Calculated properties

Within r2SCAN+rVV10 on r2SCAN geometries, the recoil ejection of Cu from the surface of copper (111) (clean starting surface, added fluorine coverage 9.1 nm⁻²) (surface-normal outward recoil, Cu with 9 Cu-Cu / 2 Cu-F bonds to the surface, 1.33 Å below the topmost atom, lateral cell 0.66 nm², 0 K) (remark: the same calculation in r2SCAN missed its lab check on differences between elements' cohesive energies) is found to have a ΔE for removal of neutral Cu to infinity (all atoms frozen) of 4.90 eV.
Al on As's site in zinc-blende AlAs in F-43m (net spin 2 μB at charge +2 and 3 μB at charge +1) was studied in hybrid DFT (HSE06) (remark: one charge is never the lowest (negative U)), where its configuration-coordinate difference ΔQ between the q = +2 and q = +1 equilibrium geometries equals 3.50 amu^½ Å and its maximum displacement of any atom between the q = +2 and q = +1 geometries equals 0.53 Å.
HF–HCl mixed-etchant cleavage of the Si-O bond of Si(OH)F$_{2}$-OH in aqueous solution (associative reaction path, 1 M etchant as a preformed complex, 3 added explicit waters) was studied in LC-ωPBE-D3(BJ)/SMD//B3LYP-D4 (remark: this method missed its lab check), where its G(reactant complex) − G(separated reactants) at 25 °C equals 17.0 kJ/mol, its relative Gibbs energy of TS1 (Si-F bond forming and H transfer, 25 °C, separated reactants taken as zero) equals 45.1 kJ/mol, its free-energy difference at 25 °C (first intermediate, an adduct, minus separated reactants) equals 20.1 kJ/mol, its G(TS2) − G(separated reactants) for H transfer at 25 °C equals 30.6 kJ/mol, its relative Gibbs energy of the adduct INT2 (25 °C, separated reactants as zero) equals 10.5 kJ/mol and its free energy of the third transition state (Si-O bond breaking) with respect to the isolated reactants at 25 °C equals 26.7 kJ/mol.
A gain peak (mostly the antisymmetric B-H stretch of BH2 bonded to two Ge) in the infrared difference spectrum (after less before, reacting groups only, field normal to the surface, 20 cm-1 line width) of the step B2H6(g) → BH3* + BH3(g) (at two bonded surface atoms (bare Ge and bare Ge)) on otherwise H-covered Ge(110) (1.4 nm² cell) was studied in r2SCAN+rVV10 (remark: not checked against measurements; the product may have lower forms), where its increase in I$_{IR}$ per cell, reported as one line of the same peak amplitude equals 1.4 km/mol.
W on Sb's site in orthorhombic Sb2Se3 in Pnma (on the 4c site with 5 Se neighbours at a mean 2.84 Å) was studied in r2SCAN+rVV10 with HSE06 band edges (remark: spin-orbit coupling matters here, and is left out; less sure for a partly filled d or f shell; a charge may not be stable), where its (−1/−2) double acceptor level above the valence band equals 1.20 eV and its (−1/−2) double acceptor level below the conduction band equals 0.21 eV.
Within B3LYP-D4/C-PCM, the SiO$_{2}$ model cluster Si(OH)$_{3}$-OSi(OH)$_{3}$ at the second intermediate of its silicon–oxygen bond cleavage by HF in aqueous medium (2 further explicit waters, etchant at 1 mol/L, associative path; at this point: adduct) is found to have a Si–O distance to the leaving group of 1.984 Å, a length of the new Si-F bond of 1.675 Å and an angle θ between the newly formed bond and the bond to the leaving group (LG) of 179 degrees.
Within r2SCAN on HSE06 geometries, a defect pair of In incorporated on the Ga sublattice and Mg incorporated on the Ga sublattice (InGa–MgGa) in beta-Ga$_{2}$O$_{3}$ in C2/m (charge 0, spin 1/2, on the Ga site with 6 O at a mean 2.00 Å and the Ga site with 6 O at a mean 2.00 Å, about C1 symmetry, nucleus: O with 2 Ga at 1.80 to 1.82 Å and 1 Mg at 1.97 Å, 2.87 Å from the atom with the most spin) is found to have a C$_{Q}$(¹⁷O) of 4.76 MHz and a N↑ − N↓ in the atom's Voronoi cell of 0.061 electrons.
Within r2SCAN on HSE06 geometries, a defect pair of Sr incorporated on the Hf sublattice and an O monovacancy (SrHf–VO) in m-HfO$_{2}$ (charge +1, spin 1/2, on the O site with 3 Hf at a mean 2.08 Å, about C1 symmetry, nucleus: Hf with 7 O at 2.02 to 2.26 Å, 4.19 Å from the atom with the most spin) (remark: this charge is never the stable one; the isotropic part lacks core polarization) is found to have a ¹⁷⁷Hf isotropic hyperfine parameter a$_{iso}$ of 0.81 MHz and a ¹⁷⁷Hf anisotropic hyperfine parameter b (A∥ = a + 2b) of 1.20 MHz.
Within DFT (r2SCAN), a Ga atom (bonded to 4 O; to 5 O without the defect; 2.19 Å from the defect) at an O vacancy with one H 3.3 Å away (charge -1; as H on metal; the missing O was bonded to 2 Ga and 1 Zn; the metals nearest to the vacant site are Ga at 1.6 Å, In at 2.0 Å, Ga at 2.2 Å, Zn at 3.3 Å and In at 3.7 Å) in amorphous In-Ga-Zn oxide (In:Ga:Zn = 10:1:1) (remark: not checked against measurements; a learned potential made the glass; it may ionize in a larger cell; metals trap two of the electrons, and in HSE06 such forms are almost never as stable as charge +1; includes a lasting rearrangement of the glass; without the cell's charged background, about 0.2 eV higher per unit of positive charge; with the core hole its sign may differ) is found to have an initial-state contribution to the Ga 1s binding energy shift from the average over Ga atoms in the defect-free film of 0.46 eV and a change in the atom's initial-state Ga 1s binding energy on introducing the defect of 0.32 eV.
a single aluminum vacancy near the interface of fully strained Al$_{0.25}$Ga$_{0.75}$N on (0001)-oriented GaN (1.6 Å into Al$_{0.25}$Ga$_{0.75}$N from interface 1, Ga-face (0001) GaN against Al$_{0.25}$Ga$_{0.75}$N, site bonded to 4 N) was studied in hybrid DFT (HSE06) (remark: one site in one model; the defect moves or rebonds away from this site), where its total spin moment in charge state +4 equals 1 μ_B, its d(N–N), shortest across the vacancy in the +4 charge state equals 1.26 Å and its largest atomic Hirshfeld spin population, on N, charge state +4 equals 0.76 μ_B.
Within LAK on r2SCAN geometries, an In atom (bonded to 6 O; 2.84 Å from the defect) at interstitial H (charge -1; as a hydroxyl; nearest metals Ga at 2.3 Å, Ga at 2.4 Å, In at 2.8 Å, In at 2.8 Å and Zn at 2.9 Å) in non-crystalline In–Ga–Zn oxide with [In]:[Ga]:[Zn] = 1:1:2 (remark: such values missed their lab check, which had only other elements; a learned potential made the glass; it may ionize in a larger cell; metals trap two of the electrons, and in HSE06 such forms are almost never as stable as charge +1; includes a lasting rearrangement of the glass) is found to have a ¹¹⁵In quadrupolar coupling constant C_Q of 312 MHz.
The reaction Hf* + 4 F* + 3 Si(CH3)3(OCH3)(g) → Hf vacancy + HfF(OCH3)3(g) + 3 SiF(CH3)3(g) at a top Hf atom (originally bonded to 6 F) on HfF4(-111) (1.78 nm² cell) was studied in HSE06-D3(BJ)//r2SCAN+rVV10 (remark: r2SCAN+rVV10 missed its lab check on which materials etch), where its overall reaction energy per removed atom equals 2.45 eV.
SiH$_{2}$I$_{2}$* dissociation to SiHI$_{2}$* and H* on C54-phase TiSi$_{2}$(131) with mixed Si/Ti termination (indexed with a < b < c) was studied in optB88-vdW//rev-vdW-DF2 (remark: not checked against measurements; an adsorbate has partly split), where its ΔE$_{rxn}$ (species adsorbed separately) equals -0.48 eV.
thermal ALD of CuAl2 on Al-terminated θ-CuAl2(001) from Cu(acac)2, then AlH3(N(CH3)3) (doses: 10 Pa for 2 s then 100 Pa for 10 s, with 5 s purges, acac: acetylacetonate) was studied in a mean-field microkinetic model on optB88-vdW//rev-vdW-DF2 (worse than guessing on published processes) (remark: this model missed its lab check; the precursor already loosens a ligand as it lands; the model has no sink for the precursor's carbon, so any that stays limits growth; saturation is unsure, as dense layers rebuild the surface; the cycles deposit an excess of the co-reactant's metal, with solid Al2O3 favoured; the co-reactant alone keeps depositing its own metal; not yet steady), where its net Al deposition per ALD cycle at 200 °C equals 150000 atoms/nm² and its net Cu deposition per ALD cycle at 200 °C equals 0.027 atoms/nm².
Within DFT (r2SCAN), an In atom (bonded to 6 O; to 5 O without the defect; 2.85 Å from the defect) at interstitial H (charge -1; as a hydroxyl; nearest metals Ga at 2.5 Å, Ga at 2.6 Å, In at 2.8 Å, In at 3.0 Å and In at 3.1 Å) in In-Ga-O in the amorphous phase (In:Ga at. ratio 1:2) (remark: such values missed their lab check, which had only other elements; a learned potential made the glass; metals trap two of the electrons, and in HSE06 such forms are almost never as stable as charge +1; includes a lasting rearrangement of the glass) is found to have a ¹¹⁵In quadrupolar coupling constant C_Q of 194 MHz and an EFG asymmetry parameter η of 0.82.
An Ir dopant on a Dy site in Dy2O3 (dysprosium sesquioxide) in Ia-3, cubic (on the 8a site with 6 O neighbours at a mean 2.28 Å) was studied in DFT (r2SCAN) (remark: this charge state isn't settled), where its shortest Ir–O separation, defect charge +3 equals 1.97 Å, its Ir displacement from the ideal lattice site, charge state +3 equals 0.00 Å, its shortest Ir–O separation, defect charge +1 equals 2.07 Å, its Ir displacement from the ideal lattice site, charge state +1 equals 0.00 Å, its shortest Ir–O separation, defect charge -3 equals 2.01 Å and its Ir displacement from the ideal lattice site, charge state -3 equals 1.30 Å.
Si–N bond cleavage in Si(NH$_{2}$)(OH)$_{2}$-N(SiH$_{3}$)$_{2}$ (a silicon nitride cluster model) by HF$_{2}$⁻ with NH$_{4}$⁺ in aqueous solution (associative reaction path, 1 M etchant as a preformed complex, 3 added explicit waters) was studied in PBE0-D3(BJ)/SMD//B3LYP-D4 (remark: this method missed its lab check; the change with temperature is unreliable; probably overstates the barrier, as another protonated group would leave first; ωB97M-V's Si-N barriers are far below those from measured etch rates), where its base-10 logarithm of the per-bond Eyring rate in s⁻¹ at 80 °C and a pre-associated etchant concentration of 1 mol L⁻¹ equals 6.7.
Within r2SCAN molecular dynamics, the recoil ejection of O from the surface of aluminum (111) (clean starting surface, added oxygen coverage 7.3 nm⁻²) (10.56 eV O recoil perpendicular to and away from the surface, outermost site, 3 O–Al surface bonds, cell area 0.83 nm², 0 K, one run) is found to have a restoring force on O at 4.87 fs of 4.60 eV/Å, a restoring force on O at 10.37 fs of 5.59 eV/Å, a restoring force on O at 15.98 fs of 3.84 eV/Å, a restoring force on O at 24.37 fs of 1.83 eV/Å, a restoring force on O at 34.43 fs of 1.16 eV/Å and a restoring force on O at 44.12 fs of 0.81 eV/Å.
Within r2SCAN+rVV10, the reaction C2H5* + H* → C2H6(g) (recombinative desorption) at two top atoms that face each other across a trough (Ga-C2H5 and P-H) on otherwise clean GaP(110) (1.25 nm² cell) is found to have an outward dipole change Δμ per cell (TS − initial surface) of 0.13 e Å and a net change over the step in the simulation cell's out-of-plane dipole (positive outwards, initial surface to final surface, any gas-phase product removed) of -0.09 e Å.
Within DFT (r2SCAN), Pd interstitial migration in wurtzite ZnO in P6$_{3}$mc (path: the lowest for long-range travel within one plane, charge +1) (remark: a rival form or path lies close; not checked against measurements) is found to have a migration volume (positive if pressure raises the barrier) of 0.7 Å^3.
A surface Al atom (bonded to F and 4 O, and to F of the adsorbate; 1.9 Å below the adsorbate-free surface's top heavy atom) beside intact adsorbed hexafluorobutadiene on a-Al$_{2}$O$_{3}$ with F coverage of 7.2 nm⁻² (surface concentration Γ = 0.90 nm⁻²) was studied in r2SCAN ΔSCF on r2SCAN+rVV10 geometries (remark: its lab check passed, but had no case like this; one small patch, and a learned potential made the glass; the surface is metastable, as it has a lower form), where its XPS chemical shift of Al 2p3/2 from the substrate component equals 0.88 eV, its Al 2p3/2 core-level shift excluding final-state screening, relative to the same line of the substrate equals 0.71 eV and its relaxation contribution to the Al 2p3/2 chemical shift with respect to the substrate peak equals 0.17 eV.
Within B3LYP-D4/C-PCM, the third transition state in the aqueous cleavage of the Si-O bond of Si-OH at a corner of the cage Si4O6, whose other corners bear H (a cluster model of SiO2) by acid hydrolysis with H3O⁺ (3 further explicit waters, etchant at 1 mol/L, associative path; at this point: H transfer) is found to have a Si–O distance to the leaving group of 1.762 Å and a magnitude of the imaginary vibrational frequency of 338 cm⁻¹.
Within r2SCAN on HSE06 geometries, a defect pair of Ge incorporated on the Y sublattice and the O self-interstitial (Ge$_\text{Y}$–O$_\text{i}$) in bixbyite Y$_{2}$O$_{3}$ (charge 0, spin 1/2, on the Y site with 6 O at a mean 2.28 Å, about C1 symmetry, nucleus: Y with 7 O at 2.17 to 3.03 Å, 2.17 Å from the atom with the most spin) (remark: this charge is never the stable one; the isotropic part lacks core polarization) is found to have an isotropic part of the ⁸⁹Y hyperfine tensor of 3.68 MHz and a ⁸⁹Y uniaxial hyperfine constant (A∥ − a$_{iso}$)/2 of -0.33 MHz.
oxygen vacancy in 3:1:2 amorphous In-Al-Zn oxide (In:Al:Zn cation ratio) (Fermi energy at E$_{C}$, chemical potential set by ½O$_{2}$) was studied in HISS (remark: a learned potential made the glass; not checked against measurements; some of its traps are shallow in r2SCAN, and may ionise in a larger cell), where its standard deviation of the formation energy over sites, charge state 0 equals 0.87 eV.
A defect pair of N incorporated on the O sublattice and Zr incorporated on the Si sublattice (NO–ZrSi) in quartz (SiO$_{2}$) in P3$_{2}$21 (ground-state configuration in each charge state) was studied in DD-r2SCAN (remark: the pair may not be bound; the supercell may bias an open shell's anisotropy; not checked against measurements), where its strain derivative of the formation energy in charge state 0 under tensile biaxial strain in the (001) plane equals -108 meV/%, its minimum ∂E$_{form}$/∂ε over orientations, uniaxial tension along [100] with lateral relaxation, charge state 0 equals -87 meV/% and its maximum ∂E$_{form}$/∂ε over orientations, uniaxial tension along [100] with lateral relaxation, charge state 0 equals 27 meV/%.
Within TASK, a near-interface arsenic vacancy at the Al$_{2}$O$_{3}$/In$_{0.5}$Ga$_{0.5}$As(001) interface with cation termination (4.9 Å from interface 1 toward the In$_{0.5}$Ga$_{0.5}$As bulk, top cation-terminated (001) In$_{0.5}$Ga$_{0.5}$As/Al$_{2}$O$_{3}$ boundary, bonds to 2 Ga + 2 In) (remark: one site in one model; a metastable level in HSE06; includes a wider rearrangement of the stack; not converged with the cell's size; the same calculation in HSE06 missed its lab check) is found to have a Fermi level position above the In$_{0.5}$Ga$_{0.5}$As VBM where the stable charge state changes between +1 and 0 of 0.68 eV and a Fermi level position above the In$_{0.5}$Ga$_{0.5}$As VBM where the stable charge state changes between 0 and -1 of 0.45 eV.
A surface Ni atom (bonded to H and 9 Ni; level with the adsorbate-free surface's top heavy atom; one of 2 alike) beside the adsorbed product of the step SiH4 → SiH3* + H* on bare Ni(111) (coverage 1.20 per nm²) was studied in r2SCAN+rVV10 (remark: the product may have lower forms), where its interatomic distance between bonded Ni and H atoms equals 1.72 Å, its shortest Ni–Ni bond equals 2.40 Å and its max. Ni-Ni bond distance equals 2.48 Å.
Within rev-vdW-DF2, Ru(CH₃)F₄* + H* -> RuF₄* + CH₄* on Al/Ru-terminated RuAl (110) (remark: this method missed its lab check; the barrier may be far too high, as the top wasn't joined to the reactant; no saddle, as the path falls straight to the products) is found to have an energy barrier of the proposed pathway from the isolated adsorbed reactants of 1.24 eV.
diffusion of the pair of substitutional W and a vacancy on Al sites along the Σ5 (310)[001] symmetric tilt grain boundary in CsCl-type IrAl was studied in RPBE (remark: not checked against measurements; not relaxed in its magnetic state), where its defect formation energy at the boundary minus that of the same defect in bulk IrAl equals -1.29 eV.
Within DFT (LDA), Be and Ge co-doped wurtzite GaN (12.5% and 12.5% of cation sites, respectively) (stress-free, single Ga$_{36}$Be$_{6}$Ge$_{6}$N$_{48}$ special quasirandom structure, lowest-barrier path found without constraints for polarization reversal in 48 formula units) (remark: not checked against measurements) is found to have a switching barrier E$_{b}$ of 102.4 meV per formula unit.
The reaction HF(g) → F(surface) + 1/2 H2(g) on initially bare Au(111), after adsorbing 6.9 F per nm² (0.87 nm² cell) was studied in r2SCAN+rVV10 (remark: this method missed its lab check; a rebuilt layer, which a real surface needn't reach), where its average reaction energy from zero to this coverage equals 0.95 eV.
the first reaction intermediate in the H$_{3}$O⁺-assisted hydrolytic scission of the Si–O linkage of Si(OSiH$_{3}$)F$_{2}$–OSiH$_{3}$ (modelling SiO$_{2}$) in water (1 further explicit water, etchant at 1 mol/L, associative path; at this point: adduct) was studied in B3LYP-D4/C-PCM, where its Si–O distance to the leaving group equals 1.617 Å.